formula; case; theory; remark; Arrhenius activation energy for reaction from the adsorbed state (250 °C) [eV]; log₁₀ of the Arrhenius prefactor for the surface reaction starting from the adsorbed state, in s⁻¹, at 250 °C; lg(k/s⁻¹) for the reaction starting from the adsorbed state, 250 °C; log10 of the rate constant of the reverse reaction in s⁻¹ at 250 °C; log10 of the reactive uptake coefficient at 250 °C
amorphous SiO2 with 4.1 OH/nm²; "reaction C2H3O2* + NH3 → AcOH + NH2* at a full inhibitor layer of acetic acid (bound by AcOH + OH* → C2H3O2* + H2O; 3.4 per nm²), 1.45 nm² cell, gas at 10 Pa"; transition-state theory on r2SCAN+rVV10; "this method missed its lab check on layers' densities and losses; a higher saddle may lie on the way; one patch of a glass that a learned potential made; the slab has a lower form"; 0.71; 11.0; 4.2; 8.3; -7.3